DFT results

α-cristobalite SiO2(101) slab with 4.9 single Si–OH groups per square nanometer of surface, reaction O-InMe(dmp)* + NH3 → O-In(NH2)(dmp)* + CH4 (co-reactant's ligand exchange; following O-H* + InMe2(dmp) → O-InMe(dmp)* + CH4; the grafted In is bonded to one O of the surface; dmp = 3-dimethylaminopropyl), 1.63 nm² cell
functional: rev-vdW-DF2//r²SCAN+rVV10
remark: not checked against measurements
reactant Ead (negative for exothermic adsorption): -0.66 eV
energy of the separated products relative to the separated reactants for the best site identified: -0.60 eV

reaction Al(EtCp)(CH3)2* → Al(CH3)2* + (EtCp)* on Al/Ru-terminated RuAl(110)
functional: harmonic transition-state theory on RPBE//rev-vdW-DF2
remark: an adsorbate's ring lies on the surface, and has nearly left its metal; further bonds break past the saddle
log10(k1/s⁻¹), forward step, T = 200 °C: 13.0
log10(k1/s⁻¹), forward step, T = 300 °C: 13.1
log10(k1/s⁻¹), forward step, T = 400 °C: 13.1

Mo3Si (Pm-3n), Fe migration by the vacancy mechanism, on Mo's site, paired with a vacancy of Mo
functional: r2SCAN
remark: not checked against measurements
solute–vacancy binding enthalpy at 0 K (positive when the pair is bound): 0.10 eV

the reaction Co(CO)3(NO)* → Co(CO)3* + NO* on Co/Si-terminated CoSi(100) precovered with 12.8 H per nm², 1.17 nm² cell
functional: rev-vdW-DF2
remark: this method missed its lab check on clean surfaces' barriers; the layer rearranges into a higher form than its reference, and a lower one may exist; only an estimate, as no saddle converged; further bonds break past the saddle
energy of the activated complex relative to the reactant in the gas phase: 0.12 eV

the reaction Ta((CH3)3CN)(N(CH3)2)N* → Ta((CH3)3CN)N* + N(CH3)2* on N-terminated ε-TaN(10-11)
functional: RPBE//rev-vdW-DF2
transition-state energy relative to the adsorbed reactant: 0.90 eV

single Co interstitial in amorphous SiOₓ, x = 1.75, charge +1, Fermi level at mid-gap, mean over cells' lowest sites
functional: PBEsol on r²SCAN geometries
remark: not checked against measurements; the glass is a bond-switching model
insertion energy relative to bulk Co: 4.07 eV
insertion energy relative to an isolated Co atom: -1.75 eV

wurtzite AlN (P6_3mc), chromium on the aluminum site, charge +1, spin 1, about C3v symmetry, nucleus: Al with 4 N at 1.88 to 1.93 Å, 3.13 Å from the atom with the most spin, mean of 6 alike
functional: DD-PBE0 on HSE06 geometries
quadrupole coupling constant CQ(²⁷Al): 4.12 MHz
Voronoi atomic spin population ρ: 0.005 electrons

Ta-terminated TaN(111) / Hf0.5Zr0.5O2 (001) (monoclinic, space group P21/c) / Ta-terminated TaN(111) capacitor with shorted electrodes, 8 cation planes thick, ordered alloy, clamped to the polar phase's lattice, twofold axis a along the polar phase's long axis, rock-salt TaN strained to fit the film, abrupt single-domain model
functional: PBEsol with a finer k-mesh on r²SCAN+rVV10 geometries
remark: the same calculation in HSE06 missed its lab check; a band edge may be pinned at the Fermi level
electron barrier height averaged over both interfaces: 0.30 eV
hole barrier height averaged over both interfaces: 3.50 eV

amorphous indium-gallium oxide (3:1 In:Ga), O atom (bonded to 2 In and 2 Ga; 3.35 Å from the defect) at an O vacancy (charge 0; the missing O was bonded to 3 In; nearest metals In at 1.6 Å, In at 1.8 Å, In at 2.3 Å, Ga at 3.6 Å and In at 3.8 Å)
functional: r2SCAN
remark: not checked against measurements; a learned potential made the glass; with the core hole its sign may differ
initial-state O 1s core-level binding energy shift relative to the O average in the defect-free film: 0.46 eV
initial-state O 1s core-level binding energy shift relative to the same atom in the defect-free structure: -0.08 eV

the gas-phase abstraction Co(acac)2 + O → Co(CH3C(O)CHC(CH2)O)(acac) + OH, acac: acetylacetonate
functional: ωB97X-D3(BJ)
entropy of reaction at 298 K and 1 bar: 26.3 J/(mol K)
zero-point vibrational energy contribution to the heat of reaction: -12.7 kJ/mol

amorphous In-Zn oxide (In:Zn = 2:1), O atom (neighbours In at 2.12 Å (which has 5 O), In at 2.13 Å (3 O), Zn at 2.19 Å (5 O), In at 2.23 Å (6 O); 2.92 Å from the defect) at an O vacancy with one H 2.7 Å away (charge 0; as H on metal; the missing O was bonded to 3 In; the metals nearest to the vacant site are In at 1.7 Å, Zn at 2.4 Å, In at 2.5 Å, Zn at 2.5 Å and Zn at 3.2 Å)
functional: LAK on r²SCAN geometries
remark: a learned potential made the glass; the structure isn't a minimum in HSE06; it may ionize in a larger cell; this form is never the stable one in HSE06
spin-up minus spin-down s-electron count in the atomic PAW sphere: 0.003 electrons
α minus β p-electron population in the atom's PAW sphere: 0.039 electrons

Si(100)-(2×1):F with one F per dimer atom, etch step (*Si)SiF3 + Br2(g) → *SiBr + SiBrF3(g) (Br2 breaking the last Si-Si back bond; once the site has reacted with 2 F2), 1.18 nm² cell
functional: r²SCAN+rVV10
remark: not checked against measurements
initial-state adsorption energy Ead (negative for binding): -0.26 eV

amorphous In-Ga-Zn-O (In:Ga:Zn = 1:1:2), O atom (bonded to 4 Zn; 3.64 Å from the defect) at an O vacancy holding one H (charge -1; as H on metal; the missing O was bonded to 1 In, 1 Ga and 2 Zn; nearest metals In at 1.6 Å, Ga at 1.6 Å, Zn at 2.5 Å, Ga at 2.9 Å and Zn at 2.9 Å)
functional: r2SCAN
remark: such values missed their lab check; a learned potential made the glass; metals trap two of the electrons, and in HSE06 such forms are almost never as stable as charge +1
electric quadrupole coupling constant C_Q of the O-17 nucleus: 3.12 MHz
quadrupolar asymmetry: 0.72

the reaction Ti(C6H6)2(NH3)* → Ti(C6H6)2* + NH3* on N/Ti-terminated TiN(100)
functional: harmonic transition-state theory on optB88-vdW//rev-vdW-DF2
remark: the same calculation in rev-vdW-DF2 missed its lab check on barriers
log10(k1/s⁻¹), forward step, T = 200 °C: 11.2
log10(k1/s⁻¹), forward step, T = 300 °C: 11.4
log10(k1/s⁻¹), forward step, T = 400 °C: 11.6
log₁₀(k_−1/s⁻¹), reverse step, per site with θ = 1 for each reacting adsorbate, T = 300 °C: 3.4

ordered Ga0.25Al0.75P (P-43m), ruthenium interstitial, an ordered alloy
functional: HSE06
dNN(Ru–Al) at q = +2: 2.54 Å
dNN(Ru–Al) at q = +1: 2.51 Å
dNN(Ru–Al) at q = 0: 2.48 Å
dNN(Ru–P) at q = -2: 2.49 Å

amorphous In-Ga-Zn oxide (In:Ga:Zn = 2:1:3), Zn atom (bonded to 4 O; 3.00 Å from the defect) at interstitial H (charge -1; as H on metal; nearest metals Zn at 1.6 Å, Zn at 1.7 Å, Zn at 2.8 Å, Zn at 2.8 Å and Ga at 3.0 Å)
functional: r2SCAN
remark: not checked against measurements; a learned potential made the glass; usually not the lowest form at this charge; without the cell's charged background, about 0.2 eV higher per unit of positive charge; with the core hole its sign may differ
initial-state Zn 1s core-level binding energy shift relative to the Zn average in the defect-free film: 0.26 eV
initial-state Zn 1s core-level binding energy shift relative to the same atom in the defect-free structure: -0.06 eV